Simulation summary

At the PBE0@PBE level, GeSiO₃ (#221) shows a calculated band gap of 4.31 eV.
At the GW (G0W0 from PBE) level, Sc₂Ni₂SnTe (#160) (at 3 GPa) shows a calculated band gap of 0.52 eV.